Calculated properties

Pd5AuBi4 (Immm), 2 GPa by DFT (r2SCAN) => longest distance from Pd to its first shell of neighbours 2.907 Å, change in volume -1.895 %
PtPd2Zn6 (C2/m), -2.25% biaxial strain in the (001) plane by DFT (r2SCAN) => longest distance from Pd to its first shell of neighbours 2.828 Å, strain normal to the (001) plane 3.620 %
MnPdSeS3 (Cm), +1.6% uniaxial strain along [010] by r2SCAN+rVV10 => longest distance from Pd to its first shell of neighbours 2.496 Å, mean transverse strain -0.880 %
RePd6Au2 (C2/m), (010)-plane biaxial strain: -0.5% by DFT (r2SCAN) => longest distance from Pd to its first shell of neighbours 2.919 Å, strain normal to the (010) plane 0.697 %